Formula	Symmetry	Functional	Remark	Formation energy [eV/atom]
FeMoAl	P-3m1	DFT-LDA	not the ground state; doubtful: it includes the strain energy of another functional's geometry	-0.1